First-principles data

* Ba2CuAu (P63/mmc): r²SCAN a-axis lattice constant 4.619 angstrom, cell length c 16.59 angstrom, theoretical density 5.800 g/cm³, mean nearest-neighbour (NN) spacing 3.017 angstrom, minimum distance from Au to its nearest neighbors 2.667 angstrom, longest center-to-vertex distance in the Au coordination polyhedron 2.667 angstrom
* K3InCl6 (R-3, rhombohedral): r²SCAN electron effective mass 0.75 m_e
* Cd5S3Te2 (I-4m2, tetragonal), -1.5% uniaxial strain parallel to [001]: GGA-PBEsol lowest zone-center optical phonon frequency (negative if imaginary) 27.15 1/cm
* Sr2CuO2Br (R-3m, rhombohedral): r²SCAN (remark: without LO-TO splitting) highest optical phonon frequency at Γ 649 1/cm